| crystal | symmetry | case | method | remark | result |
|---|---|---|---|---|---|
| yttrium aluminum nitride YAl2N3 | No. 156 | - | GW (G0W0 from PBEsol) | - | calculated band gap 3.16 eV |
| LaOBiS2 | P4/nmm | +0.75% uniaxial strain along [110] | r2SCAN+rVV10 | without LO-TO splitting | top optical phonon 502 cm-1 |